Within B3LYP-D4/C-PCM, the aqueous cleavage of the Si-O bond of Si(OH)3-OAl(OH)3⁻ (a cluster model of a silicate of Al) by HF with H3O⁺ (3 extra explicit H2O, [preassociated etchant] = 1 M, associative mechanism) (remark: this method missed its lab check; the metal has fewer neighbors than in many solids, so may react far more easily than its film; the metal may hold too few waters; forms with a further bridge, which can be much lower, were left out) is found to have a ΔG at 25 °C from the lower to the upper of the two points defining the ωB97M-V barrier of 52.9 kJ mol⁻¹.
HF attack on a SiF$_{3}$-NHBH$_{2}$ cluster representing SiBN with Si–N bond rupture in aqueous medium (3 extra explicit H2O, [etchant] = 1 M, associative pathway) was studied in B3LYP-D4/C-PCM (remark: this method missed its lab check; ωB97M-V's Si-N barriers are far below those from measured etch rates), where its ΔG at 25 °C from the lower to the upper of the two points defining the ωB97M-V barrier equals 46.5 kJ mol⁻¹.
the aqueous Si(OSiH$_{3}$)$_{2}$(NH$_{2}$)-NHSiH$_{3}$ + H$_{3}$PO$_{4}$ + H$_{3}$O⁺ reaction (Si–N cleavage, silicon oxynitride cluster model) (3 extra explicit H2O, [preassociated etchant] = 1 M, associative mechanism) was studied in B3LYP-D4/C-PCM (remark: this method missed its lab check; probably overstates the barrier, as another protonated group would leave first; ωB97M-V's Si-N barriers are far below those from measured etch rates), where its ΔG at 25 °C from the lower to the upper of the two points defining the ωB97M-V barrier equals 21.0 kJ mol⁻¹.
Within B3LYP-D4/C-PCM, the cleavage of the Ge–Si bond by aqueous F⁻ in the GeH$_{2}$(SiH$_{3}$)-SiH$_{3}$ cluster model of SiGe (adduct-free direct pathway, 1 M etchant, 2 added explicit waters) (remark: this method missed its lab check; ωB97M-V's barriers for Ge and SiGe are far above those from measured etch rates) is found to have a ΔG at 25 °C from the lower to the upper of the two points defining the ωB97M-V barrier of 170.9 kJ mol⁻¹.
Si(CH$_{3}$)(OH)$_{2}$–OSiH$_{3}$ + F⁻(aq) (Si–O cleavage, low-k OSG cluster model) (with 1 more explicit water and 1 M etchant, adduct-forming associative path) was studied in B3LYP-D4/C-PCM (remark: this method missed its lab check; with so few waters the barrier may be far off), where its ΔG at 25 °C from the lower to the upper of the two points defining the ωB97M-V barrier equals 59.8 kJ mol⁻¹.
Within B3LYP-D4/C-PCM, the reaction Ge(OH)F$_{2}$-GeH$_{3}$ + H2O (Ge-Ge cleavage, aqueous, Ge cluster model) (3 additional explicit water molecules, pure water, associative mechanism) (remark: this method missed its lab check; ωB97M-V's barriers for Ge and SiGe are far above those from measured etch rates) is found to have a ΔG at 25 °C from the lower to the upper of the two points defining the ωB97M-V barrier of 198.1 kJ mol⁻¹.
the aqueous cleavage of the Si-H bond of SiH(NH2)2-H (a cluster model of hydrogen-rich nitride or polysilazane) by HF2⁻ (3 further explicit waters, etchant at 1 mol/L, associative path) was studied in B3LYP-D4/C-PCM (remark: this method missed its lab check; probably overstates the barrier, as another protonated group would leave first), where its ΔG at 25 °C from the lower to the upper of the two points defining the ωB97M-V barrier equals 96.2 kJ mol⁻¹.
Within B3LYP-D4/C-PCM, the aqueous oxidation of the Si-H bond of Si(OSiH3)(SiH3)2-H (a cluster model of silicon's native oxide) by H2O2 with F⁻ (3 further explicit waters, etchant at 1 mol/L, its parts already together, multistep oxidation) (remark: this method missed its lab check) is found to have a ΔG at 25 °C from the lower to the upper of the two points defining the ωB97M-V barrier of 89.8 kJ mol⁻¹.
Zr-O bond scission by aqueous OH⁻ in Zr(OSiH$_{3}$)$_{2}$(OH)-OSiH$_{3}$ (a model cluster for Zr silicate) (extra explicit H2O: 3, etchant: 1 mol/L, reaction type: hydrolysis) was studied in B3LYP-D4/C-PCM (remark: this method missed its lab check; the vibrations don't confirm a saddle; the metal has fewer neighbors than in many solids, so may react far more easily than its film; the metal may hold too few waters; ωB97M-V's barriers on metals are below measured ones; forms with a further bridge, which can be much lower, were left out), where its ΔG at 25 °C from the lower to the upper of the two points defining the ωB97M-V barrier equals 50.8 kJ mol⁻¹.
Within B3LYP-D4/C-PCM, Si–O scission by H$_{2}$F$_{3}$⁻(aq) at the Si(OH)$_{2}$-O linkage of the ring cluster Si(OH)$_{2}$O(SiH$_{2}$O)$_{2}$ representing strained SiO$_{2}$ (3 extra explicit H2O, [etchant] = 1 M, associative pathway) (remark: this method missed its lab check) is found to have a ΔG at 25 °C from the lower to the upper of the two points defining the ωB97M-V barrier of 52.6 kJ mol⁻¹.
the aqueous cleavage of the Ge-O bond of Ge(OH)3-OSiH3 (a cluster model of SiGe's oxide) by oxalic acid (3 further explicit waters, etchant at 1 mol/L, associative path) was studied in B3LYP-D4/C-PCM (remark: this method missed its lab check), where its ΔG at 25 °C from the lower to the upper of the two points defining the ωB97M-V barrier equals 47.0 kJ mol⁻¹.
In-As bond breaking by H2O in the water-solvated In(OH)$_{2}$(H$_{2}$O)-AsH$_{2}$ cluster model of InAs (6 extra explicit H2O, pure water, hydrolysis reaction) was studied in B3LYP-D4/C-PCM (remark: this method missed its lab check; the metal has fewer neighbors than in many solids, so may react far more easily than its film; the metal may hold too few waters; ωB97M-V's barriers on metals are below measured ones), where its ΔG at 25 °C from the lower to the upper of the two points defining the ωB97M-V barrier equals 90.2 kJ mol⁻¹.
Within B3LYP-D4/C-PCM, germanium Ge-Ge bond oxidation (aqueous, oxidizer H$_{2}$SO$_{5}$, cluster model Ge(GeH$_{3}$)(OH)$_{2}$-GeH$_{3}$) (extra explicit H2O: 3, etchant: 1 M and preassociated, oxidation: multistep) (remark: this method missed its lab check; ωB97M-V's barriers for Ge and SiGe are far above those from measured etch rates) is found to have a ΔG at 25 °C from the lower to the upper of the two points defining the ωB97M-V barrier of 85.8 kJ mol⁻¹.
aqueous-phase scission of the Si-N linkage of the cluster Si(NH$_{2}$)$_{3}$-N(SiH$_{3}$)$_{2}$ (model for Si3N4) by H$_{2}$O$_{2}$, keeping the O-O bond of H$_{2}$O$_{2}$ unbroken (3 extra explicit H2O, [etchant] = 1 M, associative pathway) was studied in B3LYP-D4/C-PCM (remark: this method missed its lab check; probably overstates the barrier, as another protonated group would leave first; rough, as its top isn't a saddle; ωB97M-V's Si-N barriers are far below those from measured etch rates), where its ΔG at 25 °C from the lower to the upper of the two points defining the ωB97M-V barrier equals 83.1 kJ mol⁻¹.
Within B3LYP-D4/C-PCM, the cleavage of the Sn–O bond by aqueous F⁻ in the SnF$_{3}$-OSn(OH)$_{3}$ cluster model of SnO$_{2}$ (3 additional explicit H₂O, etchant at 1 mol L⁻¹, path starting with binding of the new group at the metal center) (remark: this method missed its lab check; rough, as its top isn't a saddle; the metal has fewer neighbors than in many solids, so may react far more easily than its film; the metal may hold too few waters; ωB97M-V's barriers on metals are below measured ones; forms with a further bridge, which can be much lower, were left out) is found to have a ΔG at 25 °C from the lower to the upper of the two points defining the ωB97M-V barrier of 83.0 kJ mol⁻¹.
Within B3LYP-D4/C-PCM, the aqueous scission of the silicon–nitrogen bond in SiF$_{3}$-NHSi(CH$_{3}$)$_{3}$ (a molecular model for SiCN) by HF in the presence of H$_{3}$O⁺ (3 extra explicit H2O, [preassociated etchant] = 1 M, associative mechanism) (remark: this method missed its lab check; another path, with a much lower barrier, may be taken instead; ωB97M-V's Si-N barriers are far below those from measured etch rates) is found to have a ΔG at 25 °C from the lower to the upper of the two points defining the ωB97M-V barrier of 83.4 kJ mol⁻¹.
Within B3LYP-D4/C-PCM, the aqueous cleavage of the Si-O bond of Si(OH)2F-OSi(OH)3 (a cluster model of SiO2) by HF (1 further explicit water, etchant at 1 mol/L, associative path) (remark: this method missed its lab check) is found to have a ΔG at 25 °C from the lower to the upper of the two points defining the ωB97M-V barrier of 65.1 kJ mol⁻¹.
Si nitride Si-N bond cleavage by HF$_{2}$⁻ (SiF$_{3}$-NHSiF$_{3}$ cluster, aqueous phase) (3 extra explicit H2O, [etchant] = 1 M, associative pathway) was studied in B3LYP-D4/C-PCM (remark: this method missed its lab check; ωB97M-V's Si-N barriers are far below those from measured etch rates), where its ΔG at 25 °C from the lower to the upper of the two points defining the ωB97M-V barrier equals 41.4 kJ mol⁻¹.
Within B3LYP-D4/C-PCM, HF$_{2}$⁻-induced Ge-H bond rupture in the Ge(GeH$_{3}$)$_{3}$-H germanium cluster, with NH$_{4}$⁺, in water (3 more waters included explicitly, 1 mol dm⁻³ etchant with its components already associated, proceeds directly with no adduct) (remark: this method missed its lab check; ωB97M-V's barriers for Ge and SiGe are far above those from measured etch rates) is found to have a ΔG at 25 °C from the lower to the upper of the two points defining the ωB97M-V barrier of 133.2 kJ mol⁻¹.
Within B3LYP-D4/C-PCM, the aqueous cleavage of the Ge-Ge bond of GeH(OH)2-GeH3 (a cluster model of germanium) by water (helped by NH3) (3 further explicit waters, etchant at 1 mol/L, associative path) (remark: this method missed its lab check; ωB97M-V's barriers for Ge and SiGe are far above those from measured etch rates) is found to have a ΔG at 25 °C from the lower to the upper of the two points defining the ωB97M-V barrier of 104.5 kJ mol⁻¹.
the aqueous cleavage of the Al-N bond of AlF2(H2O)-NHAl(OH)2(H2O) (a cluster model of AlN) by HF (3 further explicit waters, etchant at 1 mol/L, a path on which the metal first binds the new group) was studied in B3LYP-D4/C-PCM (remark: this method missed its lab check; the metal has fewer neighbors than in many solids, so may react far more easily than its film; the metal may hold too few waters; ωB97M-V's barriers on metals are below measured ones; forms with a further bridge, which can be much lower, were left out), where its ΔG at 25 °C from the lower to the upper of the two points defining the ωB97M-V barrier equals 36.6 kJ mol⁻¹.